Relaxed structures from a DFT study of Mg on Al's site next to N on O's site in Al2O3 (R-3c)

They can include metastable forms and reference structures, such as a clean host or a free molecule. Learned potentials proposed many of the starting structures, and made any amorphous part.

A periodic cell (Al75MgNO113, charge +1, net moment 1 μB), relaxed in HSE06:
190
Lattice="4.7529 10.9763 -4.3267 7.1293 -9.6043 -4.3267 -11.8822 -1.372 -4.3267" pbc="T T T"
O -0.718 -1.48 -11.875
O 1.648 0.112 -11.881
O -0.914 1.377 -11.9
Al 0 0.016 -11.064
Al -0.004 -2.735 -10.557
Al -2.39 1.385 -10.591
Al 2.372 1.383 -10.569
O -3.832 -4.117 -9.753
O -1.478 -0.008 -9.752
O 5.49 1.253 -9.769
O -1.659 2.879 -9.772
O 0.913 4.15 -9.796
O -1.659 5.392 -9.76
O -1.647 -5.371 -9.737
O 0.929 -4.095 -9.71
O -1.649 -2.851 -9.73
O 3.135 -2.896 -9.747
O -4.033 -1.265 -9.745
O 5.458 -1.261 -9.724
O 0.748 -1.219 -9.651
O 3.245 0.014 -9.668
O -4.022 1.263 -9.73
O 0.72 1.259 -9.703
O 3.103 2.86 -9.731
O -3.842 4.118 -9.737
Al 2.436 -1.474 -8.981
Al -0.01 2.804 -8.961
Al -4.748 -5.491 -8.916
Al -0.004 -5.483 -8.887
Al -2.409 -1.387 -8.896
Al 7.13 -1.374 -8.897
Al -4.757 2.747 -8.889
Al 4.78 2.744 -8.898
Al -2.378 6.864 -8.905
Al -4.753 -8.229 -8.427
Al -2.375 -4.115 -8.419
Al 2.371 -4.13 -8.399
Al -4.759 0.006 -8.414
Al 4.777 0.014 -8.419
Al 9.509 -0.004 -8.404
Al -0.144 0.053 -8.435
Al -2.407 4.132 -8.436
Al 2.372 4.153 -8.44
Al -4.752 8.235 -8.407
O -0.852 1.552 -7.66
O 1.357 2.869 -7.658
O -0.926 -9.607 -7.559
O -3.109 -8.348 -7.572
O -5.482 -6.741 -7.602
O -0.728 -6.746 -7.57
O -3.296 -5.481 -7.598
O 1.457 -5.482 -7.565
O -5.478 -4.222 -7.585
O -0.724 -4.223 -7.572
O 4.015 -4.209 -7.572
O -3.112 -2.637 -7.578
O 6.378 -2.629 -7.583
O 1.643 -2.536 -7.566
O -5.663 -1.38 -7.573
O -0.946 -1.364 -7.565
O 8.586 -1.382 -7.576
O 3.728 -1.287 -7.55
O -3.12 -0.115 -7.576
O 6.416 -0.12 -7.579
O -5.481 1.489 -7.563
O 4.203 1.511 -7.614
O 8.785 1.484 -7.575
O -3.322 2.764 -7.574
O 6.258 2.774 -7.56
O -5.497 4.011 -7.562
O 4.012 3.996 -7.558
O 8.791 4.008 -7.586
O -0.777 4.066 -7.606
O -7.856 5.603 -7.559
O -3.114 5.613 -7.584
O 1.642 5.622 -7.582
O -0.926 6.875 -7.573
O -3.11 8.134 -7.555
O -5.674 6.875 -7.54
O 1.166 0.186 -6.969
Mg 2.521 1.572 -6.858
Al -7.125 -6.854 -6.748
Al -2.386 -6.851 -6.746
Al 2.385 -6.861 -6.729
Al 9.503 -2.751 -6.735
Al -4.755 -2.745 -6.733
Al -0.014 -2.744 -6.716
Al 4.737 -2.733 -6.724
Al -7.111 1.388 -6.702
Al -2.424 1.381 -6.736
Al 7.136 1.373 -6.736
Al -4.754 5.478 -6.737
Al 0.001 5.507 -6.744
Al 4.75 5.475 -6.719
Al -2.357 9.613 -6.739
Al -0.052 2.812 -6.394
Al 2.388 -9.601 -6.256
Al -4.763 -5.467 -6.28
Al 4.76 -5.488 -6.256
Al -2.396 -1.383 -6.254
Al 7.128 -1.376 -6.262
Al -2.356 6.853 -6.274
Al -0.001 -5.498 -6.245
Al -7.116 -1.371 -6.228
Al -9.496 2.747 -6.247
Al 4.791 2.747 -6.24
Al -4.761 2.754 -6.248
Al 2.378 6.858 -6.246
Al 7.123 6.858 -6.242
Al 2.372 -1.374 -6.123
N 0.705 0.965 -5.886
O 3.113 -8.12 -5.417
O 0.928 -6.862 -5.41
O 5.682 -6.872 -5.429
O -1.652 -5.592 -5.412
O 3.113 -5.603 -5.412
O 7.864 -5.611 -5.432
O -8.784 -4.002 -5.398
O -4.032 -3.997 -5.417
O 0.732 -4.033 -5.407
O 5.481 -4.003 -5.418
O -1.466 -2.754 -5.407
O 3.3 -2.757 -5.395
O -6.209 -2.742 -5.402
O -8.779 -1.482 -5.402
O -4.033 -1.483 -5.41
O 5.471 -1.488 -5.426
O -6.395 0.117 -5.387
O -1.682 0.085 -5.399
O -8.588 1.371 -5.404
O -3.834 1.38 -5.41
O 5.684 1.369 -5.395
O -6.402 2.64 -5.397
O -1.632 2.624 -5.429
O -4.027 4.226 -5.406
O 0.717 4.198 -5.431
O 5.479 4.231 -5.396
O -1.455 5.486 -5.415
O 3.29 5.485 -5.398
O 0.723 6.741 -5.409
O 5.477 6.748 -5.396
O 3.103 8.341 -5.393
O 0.923 9.602 -5.408
O 0.719 -1.583 -5.334
O 3.105 0.098 -5.315
O 3.122 2.636 -5.333
Al 4.755 -8.233 -4.575
Al -2.391 -4.11 -4.569
Al 2.378 -4.136 -4.556
Al -9.504 0.002 -4.56
Al -4.747 0.003 -4.564
Al 4.785 -0.02 -4.552
Al -2.373 4.11 -4.578
Al 2.365 4.107 -4.568
Al 4.753 8.226 -4.554
Al -0.066 -0.135 -4.497
Al 2.391 -6.855 -4.087
Al 0.004 -2.804 -4.064
Al 4.756 -2.756 -4.078
Al -4.75 -2.738 -4.092
Al -7.125 1.372 -4.071
Al -2.374 1.37 -4.097
Al -0.011 5.484 -4.095
Al 4.74 5.486 -4.076
Al 2.513 1.343 -4.016
O 1.457 0.004 -3.258
O -0.707 1.24 -3.287
O 1.628 2.795 -3.301
O -3.097 2.86 -3.257
O -0.925 4.111 -3.256
O 1.639 5.356 -3.251
O 1.647 -5.38 -3.241
O -0.926 -4.135 -3.233
O 3.829 -4.121 -3.248
O -3.105 -2.853 -3.242
O 1.653 -2.87 -3.226
O -5.471 -1.261 -3.248
O -0.729 -1.301 -3.21
O 4.039 -1.273 -3.225
O -3.29 0.001 -3.243
O -5.472 1.266 -3.246
O 4.086 1.255 -3.194
O 3.823 4.115 -3.22
Al -2.386 -1.379 -2.389
Al 2.385 -1.382 -2.395
Al 0.001 2.73 -2.422
Al 0.008 -0.005 -1.895
O 0.924 -1.373 -1.069
O -1.642 -0.113 -1.079
O 0.732 1.478 -1.085

A periodic cell (Al75MgNO113, net moment 2 μB), relaxed in HSE06:
190
Lattice="4.7529 10.9763 -4.3267 7.1293 -9.6043 -4.3267 -11.8822 -1.372 -4.3267" pbc="T T T"
O -0.732 -1.488 -11.895
O 1.647 0.111 -11.9
O -0.918 1.375 -11.898
Al -0.001 -0.005 -11.065
Al 0.002 -2.749 -10.577
Al -2.369 1.378 -10.58
Al 2.374 1.368 -10.585
O -1.657 -5.373 -9.722
O -3.839 -4.102 -9.717
O 0.918 -4.121 -9.734
O -1.647 -2.855 -9.731
O 3.099 -2.861 -9.742
O -4.015 -1.261 -9.74
O 0.723 -1.265 -9.746
O 5.479 -1.259 -9.74
O -1.455 -0.001 -9.739
O 3.295 -0.004 -9.741
O -4.016 1.261 -9.74
O 0.731 1.262 -9.733
O 5.482 1.257 -9.75
O -1.648 2.859 -9.734
O 3.102 2.854 -9.744
O -3.831 4.115 -9.735
O 0.924 4.11 -9.723
O -1.65 5.378 -9.728
Al -4.767 -5.472 -8.875
Al -0.002 -5.49 -8.892
Al -2.376 -1.375 -8.889
Al 2.372 -1.385 -8.907
Al 7.129 -1.36 -8.893
Al -4.743 2.742 -8.89
Al -0.004 2.741 -8.895
Al 4.751 2.737 -8.941
Al -2.379 6.865 -8.897
Al -4.753 -8.223 -8.406
Al -2.379 -4.116 -8.401
Al 2.372 -4.12 -8.414
Al -4.748 -0.003 -8.41
Al -0.016 -0.007 -8.43
Al 4.754 -0.011 -8.425
Al 9.511 -0.001 -8.419
Al -2.37 4.12 -8.411
Al 2.383 4.118 -8.413
Al -4.762 8.227 -8.415
O -0.923 -9.607 -7.573
O -3.105 -8.345 -7.568
O -0.729 -6.751 -7.572
O -5.486 -6.745 -7.555
O -3.3 -5.483 -7.555
O 1.453 -5.491 -7.573
O -5.487 -4.226 -7.564
O -0.728 -4.23 -7.568
O 4.014 -4.223 -7.568
O -3.099 -2.632 -7.566
O 1.646 -2.643 -7.574
O 6.385 -2.615 -7.566
O -5.647 -1.386 -7.579
O -0.921 -1.375 -7.575
O 3.827 -1.382 -7.589
O 8.578 -1.357 -7.567
O -3.097 -0.109 -7.573
O 1.631 -0.149 -7.606
O 6.402 -0.108 -7.579
O -5.465 1.491 -7.574
O -0.72 1.489 -7.587
O 4.028 1.485 -7.598
O 8.792 1.485 -7.578
O -3.288 2.749 -7.572
O 6.242 2.726 -7.603
O -5.48 4.002 -7.575
O -0.713 4.003 -7.57
O 4.044 4.003 -7.584
O 8.782 4.006 -7.574
O -7.86 5.599 -7.564
O -3.105 5.599 -7.572
O 1.65 5.595 -7.565
O -5.675 6.851 -7.567
O -0.926 6.861 -7.573
O -3.109 8.12 -7.576
O 1.503 2.742 -7.54
Al 2.353 1.274 -6.784
Al -7.133 -6.856 -6.728
Al -2.377 -6.861 -6.73
Al 2.378 -6.86 -6.739
Al -4.749 -2.744 -6.73
Al 0 -2.745 -6.728
Al 4.743 -2.739 -6.725
Al 9.501 -2.715 -6.713
Al -7.117 1.379 -6.729
Al -2.366 1.375 -6.732
Al 7.167 1.351 -6.734
Al -4.753 5.483 -6.731
Al -0.003 5.496 -6.725
Al 4.751 5.492 -6.726
Al -2.376 9.603 -6.74
Al 2.38 -9.601 -6.258
Al 0 -5.486 -6.252
Al -7.12 -1.357 -6.263
Al 2.381 -1.385 -6.253
Al 4.875 2.723 -6.349
Al -2.383 6.863 -6.255
Al -4.755 -5.49 -6.239
Al 4.746 -5.478 -6.248
Al -2.371 -1.369 -6.246
Al 7.119 -1.371 -6.243
Al -9.531 2.746 -6.198
Al -4.747 2.742 -6.25
Al 0.01 2.753 -6.244
Al 2.369 6.865 -6.249
Al 7.127 6.853 -6.249
O 3.136 0.133 -5.486
O 0.936 1.388 -5.465
O 3.11 -8.117 -5.415
O 0.922 -6.862 -5.415
O 5.668 -6.853 -5.407
O -1.648 -5.603 -5.404
O 3.1 -5.596 -5.409
O 7.838 -5.58 -5.363
O -8.78 -4.009 -5.41
O -4.027 -4.006 -5.404
O 0.725 -4.007 -5.406
O 5.472 -3.995 -5.402
O -6.21 -2.74 -5.411
O -1.456 -2.749 -5.411
O 3.291 -2.742 -5.405
O -8.782 -1.481 -5.418
O -4.018 -1.484 -5.405
O 0.73 -1.486 -5.416
O 5.472 -1.475 -5.407
O -6.39 0.116 -5.393
O -1.636 0.117 -5.414
O -8.585 1.37 -5.402
O -3.824 1.373 -5.41
O 5.699 1.371 -5.43
O -6.4 2.634 -5.41
O -1.645 2.639 -5.411
N 3.191 2.864 -5.431
O -4.028 4.226 -5.409
O 5.49 4.218 -5.423
O 0.7 4.256 -5.392
O -1.472 5.497 -5.405
O 3.285 5.502 -5.388
O 5.477 6.737 -5.404
O 0.715 6.761 -5.409
O 3.097 8.341 -5.402
O 0.92 9.61 -5.411
Al 4.758 -8.232 -4.572
Al -2.378 -4.116 -4.564
Al 2.37 -4.115 -4.561
Al -9.511 -0.005 -4.571
Al -4.746 0.001 -4.568
Al 0.02 0.005 -4.564
Al 4.737 0.026 -4.574
Al -2.383 4.115 -4.565
Al 4.746 8.223 -4.559
Al 2.28 4.228 -4.45
Al 2.389 -6.855 -4.1
Al -4.756 -2.744 -4.089
Al -0.009 -2.74 -4.081
Al 4.746 -2.73 -4.083
Al -7.127 1.366 -4.088
Al -2.368 1.372 -4.09
Al -0.045 5.517 -4.077
Al 4.752 5.487 -4.083
Mg 2.326 1.352 -3.939
O -0.772 -1.28 -3.252
O 4.011 -1.248 -3.254
O -0.722 1.271 -3.254
O 1.649 -5.388 -3.244
O -0.926 -4.121 -3.241
O 3.829 -4.113 -3.243
O -3.113 -2.863 -3.243
O 1.64 -2.877 -3.239
O -5.478 -1.262 -3.246
O 1.367 -0.113 -3.205
O -3.299 0.004 -3.248
O -5.48 1.263 -3.244
O 4.131 1.274 -3.242
O -3.105 2.857 -3.249
O 1.596 2.988 -3.183
O -0.944 4.136 -3.234
O 3.824 4.134 -3.231
O 1.61 5.45 -3.221
Al -2.388 -1.375 -2.408
Al 2.365 -1.39 -2.398
Al -0.02 2.76 -2.391
Al -0.002 -0.023 -1.924
O 0.912 -1.392 -1.052
O -1.649 -0.112 -1.083
O 0.723 1.486 -1.083

A periodic cell (Al75MgNO113, charge -1, net moment 1 μB), relaxed in HSE06:
190
Lattice="4.7529 10.9763 -4.3267 7.1293 -9.6043 -4.3267 -11.8822 -1.372 -4.3267" pbc="T T T"
O -0.731 -1.483 -11.892
O 1.646 0.113 -11.9
O -0.921 1.375 -11.898
Al 0 0 -11.056
Al 0.004 -2.744 -10.574
Al -2.371 1.376 -10.577
Al 2.376 1.37 -10.581
O 3.299 -0.007 -9.753
O 5.488 1.258 -9.754
O -1.655 -5.372 -9.726
O -3.835 -4.106 -9.725
O 0.919 -4.119 -9.732
O -1.646 -2.854 -9.732
O 3.101 -2.858 -9.741
O -4.014 -1.261 -9.741
O 0.728 -1.262 -9.738
O 5.484 -1.261 -9.742
O -1.454 -0.001 -9.739
O -4.014 1.263 -9.736
O 0.729 1.26 -9.739
O -1.647 2.861 -9.738
O 3.102 2.856 -9.746
O -3.824 4.122 -9.735
O 0.92 4.115 -9.733
O -1.648 5.382 -9.732
Al -4.762 -5.477 -8.882
Al -0.003 -5.491 -8.894
Al -2.373 -1.369 -8.891
Al 2.378 -1.371 -8.896
Al 7.129 -1.37 -8.892
Al -4.741 2.748 -8.893
Al 0.001 2.742 -8.887
Al 4.749 2.73 -8.907
Al -2.379 6.866 -8.897
Al -4.752 -8.224 -8.412
Al -2.377 -4.117 -8.409
Al 2.374 -4.117 -8.414
Al -4.755 -0.004 -8.413
Al 0.006 0.003 -8.409
Al 4.753 -0.006 -8.421
Al 9.508 0.002 -8.415
Al -2.37 4.12 -8.412
Al 2.379 4.108 -8.408
Al -4.76 8.232 -8.417
O -0.922 -9.605 -7.576
O -3.105 -8.343 -7.57
O -5.486 -6.746 -7.561
O -0.728 -6.75 -7.573
O -3.299 -5.483 -7.561
O 1.454 -5.49 -7.572
O -5.485 -4.229 -7.569
O -0.727 -4.23 -7.571
O 4.018 -4.227 -7.57
O -3.099 -2.634 -7.569
O 1.645 -2.641 -7.575
O 6.4 -2.629 -7.57
O -5.646 -1.389 -7.578
O -0.92 -1.372 -7.572
O 3.837 -1.393 -7.599
O 8.584 -1.362 -7.569
O -3.104 -0.112 -7.574
O 1.654 -0.124 -7.588
O 6.405 -0.113 -7.578
O -5.467 1.492 -7.573
O -0.744 1.487 -7.597
O 4.043 1.474 -7.621
O 8.782 1.486 -7.575
O -3.293 2.75 -7.572
O 1.459 2.74 -7.572
O 6.227 2.742 -7.582
O -5.476 4.009 -7.57
O -0.727 4.006 -7.572
O 4.043 4.02 -7.601
O 8.779 4.007 -7.573
O -7.851 5.604 -7.565
O -3.105 5.601 -7.573
O 1.65 5.595 -7.569
O -5.672 6.859 -7.563
O -0.923 6.858 -7.573
O -3.106 8.12 -7.578
Al -7.131 -6.857 -6.728
Al -2.378 -6.861 -6.728
Al 2.375 -6.861 -6.733
Al -4.75 -2.746 -6.731
Al 0 -2.747 -6.727
Al 4.75 -2.742 -6.731
Al 9.508 -2.729 -6.726
Al 2.394 1.346 -6.684
Al -7.126 1.375 -6.739
Al -2.374 1.372 -6.731
Al 7.141 1.365 -6.731
Al -4.752 5.488 -6.729
Al -0.001 5.484 -6.724
Al 4.752 5.492 -6.726
Al -2.376 9.605 -6.737
Al 2.378 -9.602 -6.256
Al 4.748 -5.482 -6.25
Al -7.123 -1.357 -6.268
Al 2.377 -1.377 -6.256
Al -4.752 2.744 -6.251
Al 4.807 2.758 -6.283
Al -2.379 6.861 -6.253
Al 7.128 6.859 -6.251
Al -4.754 -5.491 -6.245
Al -0.002 -5.493 -6.249
Al -2.377 -1.374 -6.248
Al 7.125 -1.37 -6.246
Al 0.01 2.73 -6.243
Al -9.527 2.75 -6.237
Al 2.375 6.859 -6.244
O 3.137 0.069 -5.466
O 0.848 1.329 -5.467
N 3.124 2.724 -5.506
O 3.108 -8.12 -5.411
O 0.923 -6.867 -5.415
O 5.667 -6.854 -5.405
O -1.652 -5.601 -5.411
O 3.102 -5.6 -5.409
O 7.842 -5.581 -5.371
O -8.78 -4.007 -5.409
O -4.028 -4.007 -5.406
O 0.724 -4.014 -5.408
O 5.476 -4 -5.406
O -1.462 -2.754 -5.413
O 3.294 -2.753 -5.412
O -6.21 -2.741 -5.411
O -8.782 -1.482 -5.415
O -4.022 -1.487 -5.405
O 0.72 -1.503 -5.414
O 5.479 -1.482 -5.408
O -6.391 0.114 -5.394
O -1.662 0.106 -5.407
O -8.584 1.373 -5.405
O -3.833 1.373 -5.41
O 5.698 1.372 -5.422
O -6.398 2.634 -5.406
O -1.655 2.636 -5.411
O -4.026 4.228 -5.408
O 0.709 4.243 -5.402
O 5.516 4.251 -5.421
O -1.465 5.494 -5.406
O 3.302 5.511 -5.398
O 0.721 6.756 -5.411
O 5.484 6.755 -5.406
O 3.097 8.343 -5.401
O 0.919 9.606 -5.41
Al 4.756 -8.231 -4.568
Al -2.378 -4.121 -4.563
Al 2.372 -4.117 -4.565
Al -9.509 0 -4.575
Al -4.75 0 -4.567
Al 0.004 -0.006 -4.568
Al 4.729 0.022 -4.576
Al -2.378 4.117 -4.566
Al 4.748 8.227 -4.558
Al 2.36 4.134 -4.524
Al 2.379 -6.858 -4.092
Al -4.757 -2.747 -4.089
Al -0.007 -2.742 -4.084
Al 4.747 -2.732 -4.089
Al -7.129 1.368 -4.094
Al -2.373 1.371 -4.089
Al -0.004 5.493 -4.082
Al 4.755 5.485 -4.089
Mg 2.32 1.364 -4.012
O -0.774 -1.284 -3.251
O 1.651 -5.379 -3.248
O -0.924 -4.117 -3.245
O 3.833 -4.114 -3.245
O -3.114 -2.864 -3.242
O 1.643 -2.873 -3.243
O -5.479 -1.264 -3.248
O 4.018 -1.26 -3.246
O 1.367 -0.104 -3.206
O -3.304 0.002 -3.244
O -5.48 1.262 -3.245
O -0.739 1.265 -3.239
O 4.122 1.261 -3.237
O -3.108 2.856 -3.246
O 1.599 2.973 -3.187
O -0.939 4.129 -3.238
O 3.84 4.136 -3.224
O 1.644 5.428 -3.241
Al -2.389 -1.378 -2.404
Al 2.364 -1.379 -2.405
Al -0.01 2.755 -2.398
Al -0.002 -0.018 -1.928
O 0.911 -1.387 -1.053
O -1.651 -0.113 -1.079
O 0.721 1.486 -1.079

A periodic cell (Al75MgNO113, charge +1, net moment 1 μB), relaxed in DD-r2SCAN (32.2% exact exchange):
190
Lattice="4.7188 10.8976 -4.2966 7.0782 -9.5354 -4.2966 -11.797 -1.3622 -4.2966" pbc="T T T"
O -0.714 -1.469 -11.791
O 1.635 0.109 -11.798
O -0.908 1.366 -11.816
Al -0.001 0.015 -10.984
Al -0.005 -2.716 -10.484
Al -2.374 1.373 -10.516
Al 2.354 1.372 -10.496
O -1.636 -5.334 -9.668
O -3.807 -4.089 -9.683
O 3.111 -2.876 -9.678
O -1.638 -2.831 -9.661
O -4.004 -1.258 -9.676
O 5.418 -1.253 -9.655
O -1.467 -0.008 -9.682
O 5.45 1.244 -9.7
O -3.993 1.254 -9.661
O 3.08 2.838 -9.662
O -1.648 2.856 -9.702
O -3.816 4.087 -9.669
O 0.904 4.118 -9.725
O -1.648 5.352 -9.691
O 0.92 -4.068 -9.643
O 0.742 -1.213 -9.584
O 3.221 0.013 -9.602
O 0.715 1.249 -9.635
Al -4.716 -5.453 -8.851
Al 2.418 -1.463 -8.915
Al -0.011 2.781 -8.897
Al -0.005 -5.445 -8.824
Al -2.392 -1.378 -8.832
Al 7.078 -1.364 -8.833
Al -4.724 2.726 -8.826
Al 4.744 2.724 -8.834
Al -2.363 6.813 -8.842
Al -4.721 -8.171 -8.368
Al -2.359 -4.086 -8.36
Al -4.726 0.005 -8.355
Al -0.139 0.048 -8.374
Al 4.742 0.013 -8.359
Al -2.39 4.101 -8.378
Al 2.355 4.121 -8.381
Al 2.352 -4.101 -8.341
Al 9.44 -0.005 -8.345
Al -4.719 8.175 -8.349
O -0.842 1.538 -7.6
O 4.171 1.498 -7.559
O 1.348 2.846 -7.602
O -0.772 4.037 -7.552
O -0.92 -9.539 -7.505
O -3.088 -8.288 -7.519
O -5.445 -6.694 -7.548
O -0.725 -6.7 -7.517
O -3.273 -5.443 -7.544
O 1.446 -5.444 -7.512
O -5.441 -4.192 -7.531
O -0.72 -4.193 -7.519
O 3.985 -4.179 -7.519
O -3.092 -2.62 -7.524
O 6.331 -2.611 -7.53
O 1.63 -2.522 -7.514
O -5.623 -1.371 -7.519
O -0.941 -1.357 -7.511
O 8.524 -1.373 -7.523
O 3.702 -1.279 -7.496
O -3.099 -0.115 -7.522
O 6.368 -0.12 -7.525
O -5.443 1.477 -7.51
O 8.72 1.472 -7.521
O -3.297 2.743 -7.52
O 6.213 2.753 -7.507
O -5.458 3.981 -7.509
O 3.983 3.968 -7.505
O 8.726 3.979 -7.532
O -7.8 5.561 -7.506
O -3.093 5.571 -7.531
O 1.628 5.58 -7.529
O -5.633 6.825 -7.487
O -0.92 6.825 -7.52
O -3.09 8.075 -7.502
O 1.167 0.173 -6.935
Mg 2.501 1.555 -6.808
Al -7.076 -6.806 -6.7
Al -2.37 -6.803 -6.697
Al 2.367 -6.813 -6.681
Al -4.722 -2.727 -6.684
Al -0.016 -2.727 -6.668
Al 4.701 -2.714 -6.676
Al 9.434 -2.732 -6.687
Al -7.06 1.377 -6.654
Al -2.406 1.369 -6.687
Al 7.084 1.362 -6.687
Al -4.721 5.438 -6.688
Al 4.715 5.434 -6.671
Al 0 5.469 -6.696
Al -2.342 9.543 -6.69
Al -0.053 2.797 -6.35
Al 2.369 -9.533 -6.212
Al -0.002 -5.46 -6.202
Al -4.73 -5.43 -6.235
Al 4.725 -5.449 -6.212
Al -7.066 -1.362 -6.185
Al -2.381 -1.375 -6.21
Al 7.076 -1.367 -6.218
Al -9.429 2.726 -6.203
Al -4.727 2.733 -6.204
Al 4.753 2.726 -6.197
Al -2.341 6.802 -6.23
Al 2.361 6.807 -6.202
Al 7.071 6.808 -6.199
Al 2.352 -1.364 -6.084
N 0.706 0.947 -5.85
O 3.09 -8.063 -5.378
O 0.92 -6.814 -5.372
O 5.639 -6.824 -5.391
O -1.641 -5.553 -5.374
O 3.09 -5.563 -5.374
O 7.806 -5.571 -5.392
O -8.722 -3.975 -5.36
O -4.005 -3.971 -5.378
O 0.726 -4.006 -5.368
O 5.44 -3.976 -5.38
O -6.167 -2.723 -5.364
O -1.458 -2.737 -5.368
O 3.274 -2.737 -5.358
O -8.717 -1.471 -5.365
O -4.005 -1.473 -5.372
O 5.43 -1.477 -5.387
O -1.671 0.081 -5.361
O -8.528 1.36 -5.366
O -3.807 1.37 -5.371
O 5.642 1.358 -5.357
O -6.356 2.62 -5.359
O -1.618 2.604 -5.39
O -3.999 4.194 -5.367
O 0.711 4.167 -5.391
O 5.439 4.199 -5.358
O -1.446 5.446 -5.377
O 3.265 5.444 -5.359
O 0.717 6.693 -5.37
O 5.437 6.699 -5.358
O 3.08 8.279 -5.354
O 0.914 9.532 -5.369
O 0.711 -1.573 -5.297
O -6.35 0.114 -5.349
O 3.079 0.098 -5.277
O 3.098 2.617 -5.296
Al 4.719 -8.175 -4.54
Al -2.375 -4.083 -4.536
Al 2.36 -4.107 -4.523
Al -0.07 -0.14 -4.465
Al -9.438 0.001 -4.526
Al -4.714 0.002 -4.53
Al 4.749 -0.02 -4.52
Al -2.357 4.08 -4.545
Al 2.347 4.077 -4.535
Al 4.718 8.166 -4.521
Al 2.372 -6.807 -4.058
Al -4.717 -2.719 -4.064
Al 4.72 -2.737 -4.05
Al -2.359 1.359 -4.068
Al -0.012 5.444 -4.065
Al 0.003 -2.786 -4.036
Al 2.496 1.335 -3.985
Al -7.075 1.36 -4.043
Al 4.705 5.445 -4.048
O -0.703 1.23 -3.264
O 1.615 2.774 -3.276
O 1.634 -5.343 -3.217
O -0.92 -4.107 -3.21
O 3.801 -4.092 -3.225
O -3.084 -2.833 -3.218
O 1.64 -2.85 -3.203
O -5.434 -1.254 -3.224
O -0.726 -1.295 -3.187
O 4.007 -1.264 -3.203
O -3.267 0 -3.22
O 1.445 0.004 -3.237
O 4.056 1.246 -3.171
O -5.434 1.256 -3.222
O -3.076 2.838 -3.234
O -0.918 4.081 -3.232
O 3.795 4.084 -3.197
O 1.626 5.317 -3.227
Al -2.371 -1.371 -2.37
Al 2.366 -1.373 -2.378
Al -0.001 2.71 -2.404
Al 0.006 -0.006 -1.883
O 0.916 -1.364 -1.062
O -1.631 -0.113 -1.07
O 0.726 1.466 -1.077
